Computed values

La₆MgIn (Fm-3m, no. 225) (spin-orbit: if heavy) was studied in anisotropic Eliashberg theory in r2SCAN, where its T_c (anisotropic Eliashberg, r2SCAN, any SOC correction included) equals 8.6 K. CaHg(O₂)₂ (P2₁/c, no. 14) was studied in r2SCAN with independent particles and G0W0's gap, where its polarization anisotropy of the absorption onset equals 0.65 eV, its IPA optical dielectric constant equals 4.00, its theoretical maximum solar cell efficiency for a film 500 nm thick equals 8.3 % and its α at λ = 589 nm equals 0.00 per μm. Within HSE06 hybrid DFT, GeB₃₉As₃₇Te (P3, no. 143) is found to have a net spin moment of 0.00 Bohr magnetons per atom. Within r2SCAN meta-GGA, CoNi₂Cu (R-3m, no. 166) is found to have an elastic shear modulus of 89 GPa and a tensile modulus of 233 GPa. Within r2SCAN+rVV10, the (110) surface of KAlO2 (Pna21) is found to have an ionization potential of 3.40 eV. Within r2SCAN+rVV10, Ga₂GeSbAs (Imm2, no. 44) is found to have a compression modulus of 65 GPa. ZnAlON (Pmm2, no. 25) (temperature: 300, grain: 20) was studied in Boltzmann equation in PET-MAD, on a structure that the potential relaxed and DFT didn't, where its average phonon thermal conductivity at room temperature from Boltzmann transport with an ML potential equals 48.82 W/(m·K), its lattice thermal conductivity along the most conductive direction at room temperature from the Boltzmann transport equation with a machine-learned potential equals 61.72 W/(m·K), its min. principal κ_L (300 K, BTE, MLIP) equals 33.50 W/(m·K), its κ_L anisotropy (max/min) at room temperature from the phonon BTE with an ML potential equals 1.84, its isotropic average of κ_l at room temperature in the absence of isotopic disorder (MLFF-based Boltzmann transport calculation) equals 52.39 W/(m·K) and its mode-averaged relative phonon linewidth ⟨Γ/ω⟩ (MLFF + BTE, 300 K) equals 0.84 %. Within r2SCAN meta-GGA, KZr₅N₆ (P-3m1, no. 164) is found to have an elastic shear modulus of 106 GPa and a tensile modulus of 267 GPa. Within r2SCAN meta-GGA, ThSi2 (I41/amd) is found to have an intermediate principal plasma energy normalized to the largest of 0.84, an α_sol (flat surface) of 31 %, a visible light transmission (VLT) at 10 nm film thickness of 28 %, a −ε′/ε″ (633 nm) of 0.82, a reflectivity at 633 nm of 69 % and a reflectance contrast between polarisations at 633 nm of 23 points. Within r2SCAN meta-GGA, V2Mn5Co2Al3 (I-4m2) is found to have a volume of 12.7 Å^3/atom. W6O15N (Pm) (substrate: Si(001)) was studied in r2SCAN meta-GGA, where its lattice mismatch strain with Si(001) at the best simple match equals 1.6 % and its minimal coincident interface area (MCIA) with Si(001) at 2% tolerance equals 30 Å². Within HSE06 hybrid DFT, Sr2Te7O16 (P3) is found to have a volume of 18.8 Å^3/atom.